Calculated properties

[r2SCAN+SOC] In₃BN₄ in P4̄3m, silicon at the boron position, substituted fraction x = 1/8: ΔE_sub = -2.16 eV
[DFT-PBEsol] Ti₂NbAl₅ in I4/mmm: DOS near EF (about ±0.4 eV) = 0.604 states/eV per atom
[DFT-HSE06] ZrZn3 in Pm-3m, Sc substituting for Zr, 1 in 8: ΔE_sub = 0.04 eV
[DFT-r2SCAN] KTl₂Br₃ (010) surface in Immm, 9.8 Å thick film: VBM depth below vacuum = 5.73 eV
[M05-2X] tetragonal CsSrCl₃: calculated widest gap in the density of states around EF = 8.914 eV, calculated E_gap (HOMO-LUMO) = 8.914 eV
[GAM] In₈Al, (100) slab, approximately 10 Å thick: DOS near EF (about ±0.2 eV) = 0.538 states/eV per atom
[PET-OMAD-S (machine-learned potential)] Na₂CdSiSe₃S in Cm: V/N = 22.5 A^3/atom
[DFT-r2SCAN] InSn in I41/amd, (110) surface, 5.1 Å film: surface energy = 0.37 J m-2